Calculated properties

Compound  System  Functional  Remark  Total DOS per atom at the Fermi energy [states/(eV atom)]
amorphous Ti54N36O10  melt-quenched  GGA-PBEsol  one sample is partly crystalline; a learned potential made the glass  0.51